DFT results

We ran r2SCAN on r2SCAN+rVV10 geometries on a Cl atom (in ClSb; bonded to Sb; accepting an H bond from O) of the adsorbed product of the step O-SbCl2* + H → O-SbCl* + HCl (earlier: SbCl3 binds at O-H and loses Cl as HCl) on α-cristobalite SiO2(101) surface with 4.9 single silanol groups per nm² (adsorption density 0.61 nm⁻²) (remark: the product may have lower forms) and found that its ground-state q_Bader(Cl) is -0.60 e. We ran r2SCAN on r2SCAN+rVV10 geometries on a Cl atom (in ClH2Si; bonded to Si) of the adsorbed product of the step SiH2Cl2 → SiH2Cl* + Cl* on clean Au(111) (adsorption density 0.86 nm⁻²) (remark: the real surface's full reconstruction is left out; the product may have lower forms) and found that its ground-state q_Bader(Cl) is -0.75 e, its Bader charge of Cl with the core hole (hole charge included) is -0.04 e and its screening electrons gained by the adsorbate with the core hole (Bader count, which overstates charge transfer) is 0.65. When a Cl atom (bonded to Al, and to Hf of the surface) of intact adsorbed AlMeCl2 on hydroxylated (-111) surface of monoclinic HfO2 with 2.3 terminal and 2.3 bridging OH groups per nm² (adsorption density 0.76 nm⁻²) is calculated with r2SCAN on r2SCAN+rVV10 geometries (remark: a bond of the surface opens), the ground-state q_Bader(Cl) is -0.75 e, the Bader charge of Cl with the core hole (hole charge included) is -0.01 e and the screening electrons gained by the adsorbate with the core hole (Bader count, which overstates charge transfer) is 0.21. When a Cl atom (bonded to Ti of the surface) of the adsorbed product of the step BCl3 → BCl2* + Cl* on clean (100) surface of TiN (adsorption density 0.86 nm⁻²) is calculated with r2SCAN on r2SCAN+rVV10 geometries (remark: the product may have lower forms), the ground-state q_Bader(Cl) is -0.68 e, the Bader charge of Cl with the core hole (hole charge included) is -0.01 e and the screening electrons gained by the adsorbate with the core hole (Bader count, which overstates charge transfer) is 0.41. When Cl_i migration in WSi2 (space group I4/mmm, tetragonal) (at the highest saddle for in-plane diffusion in (001), Cl coordinated by 2 Si and 3 W, host Si displaced off lattice sites) is calculated with DFT-r2SCAN, the net Bader charge of chlorine is -1.12 e and the V_Bader(Cl) is 14.0 Å^3. We ran DFT-r2SCAN on a Cl–Zn defect pair (Cl_O–Zn_Ga) in β-Ga2O3 (space group C2/m, monoclinic) (charge 0, on the O site with 3 Ga at 1.84 to 1.94 Å and the Ga site with 4 O at 1.84 to 1.87 Å, atom: Cl with 2 Ga at 2.34 to 2.35 Å, 1 Zn at 2.35 Å and 5 O at 2.87 to 2.90 Å, part of the defect) and found that its Cl Bader charge q (ground state) is -0.64 e. When the Cl interstitial in Ta2C (space group P-3m1, trigonal) (other low-energy geometry: Cl_C with the ejected host C off-lattice, Cl–Ta coordination number 6, Cl offset 0.01 Å from the nearest ideal C site) is calculated with DFT-r2SCAN, the net Bader charge of chlorine is -1.23 e and the V_Bader(Cl) is 14.3 Å^3. We ran DFT-r2SCAN on Cl at a vacancy trap on the Ir sublattice of IrSi (space group Pnma, orthorhombic) (Cl coordinated by 4 Si and 1 Ir) and found that its net Bader charge of chlorine is -0.81 e and its V_Bader(Cl) is 17.0 Å^3.